{"formula": "orthorhombic Be1 Cu1 Pt1", "sg": "Cmcm, #63", "xc": "r²SCAN", "density [g/cm³]": 12.82, "energy above competing phases [meV/atom]": 50, "states at Fermi level [per eV per atom]": 0.29}